Task: estimate the DFT (r2SCAN) result for Ag1 La1 O3 [Pbcm].
Answer: averaged Ag self-IFC 397 N/m, averaged La self-IFC 162 N/m and averaged O self-IFC 166 N/m

Q: What does DFT (r2SCAN) give for Cu6ZrWS8 [F-43m]?
A: The averaged Cu self-IFC is 75 N/m, the averaged Zr self-IFC is 378 N/m, the averaged W self-IFC is 482 N/m and the averaged S self-IFC is 156 N/m.